According to GGA-PBEsol, Sc3Ag2Cu (space group P-3m1) (remark: without LO-TO splitting) has a highest-frequency Γ mode without LO–TO splitting of 222 cm⁻¹. At the r2SCAN meta-GGA level, UCu2Ge2 (space group P4/nmm) (remark: doubtful: the cells may be in different spin or electronic states, so their differences needn't come from the stated change) shows a density of electronic states g(E) within roughly 0.2 eV on either side of the Fermi level of 0.698 states/eV per atom, a spin polarization near the Fermi level of 51.66 % and a largest local magnetic moment (spin contribution) of 2.466 Bohr magnetons. In experiments on UCu2Ge2 (ThCr2Si2 type, I4/mmm), the ordered moment is 1.6 μB (for U).